compound & system & method & remark & energy of mixing from CrCl3 and CrBr3 as such sheets [meV/atom] \\
\hline
CrBr2Cl & sheet & SevenNet-l3i5 (machine-learned potential) & doubtful: the cell and its end members may not have kept one structure & 7.246 \\
Cr$_2$Br$_5$Cl & 2D sheet & GGA-PBEsol & doubtful: the cell and its end members may not have kept one structure & 1.799 \\